Simulation summary

Pb$_{2}$MnHgO$_{4}$ (lead manganese mercury oxide) (P4/mmm)
functional: LAK
computed VBM–CBM gap: 0.60 eV

B$_{4}$NSb$_{3}$ (Pmm2)
functional: PBE
V/N: 14.9 Å³ per atom